DFT results

compound; case; theory; remark; result
clean (110) surface of molybdenum; "C atom (bonded to 3 H and C; one of 2 alike) of intact adsorbed iPrOH, 0.89 nm⁻² coverage"; r²SCAN ΔSCF on r²SCAN+rVV10 geometries; not checked against measurements; initial-state part of the C 1s shift (relative to C bonded to 3 H and C in gaseous iPrOH, after adding the adsorbate-free surface's work function) 1.59 eV
clean TiN(100); "C atom (bonded to 2 H and 2 C; one of 2 alike) of intact adsorbed BuOH, 0.86 nm⁻² coverage"; r²SCAN ΔSCF on r²SCAN+rVV10 geometries; not checked against measurements; initial-state part of the C 1s shift (relative to C bonded to 2 H and 2 C in gaseous BuOH, 1.52 and 1.52 Å from its heavy neighbours, after adding the adsorbate-free surface's work function) 0.66 eV
H_fcc/Ru(0001) at θ_H = 1; "C atom (in C4H9O; bonded to 2 H and 2 C; one of 2 alike) of reacted butanal (turned into C4H9O (with H from the slab, on Ru)), 0.99 nm⁻² coverage"; r²SCAN ΔSCF on r²SCAN+rVV10 geometries; "not checked against measurements; other products may be lower"; initial-state part of the C 1s shift (relative to C bonded to 2 H and 2 C in gaseous butanal, 1.52 and 1.52 Å from its heavy neighbours, after adding the adsorbate-free surface's work function) 0.41 eV
bare α-Al2O3 (0001) substrate; "C atom (bonded to H and 2 C; one of 4 alike) of intact adsorbed benzotriazole, 0.73 nm⁻² coverage"; r²SCAN ΔSCF on r²SCAN+rVV10 geometries; not checked against measurements; initial-state part of the C 1s shift (relative to C bonded to H and 2 C in gaseous benzotriazole, 1.38 and 1.41 Å from its heavy neighbours) 0.32 eV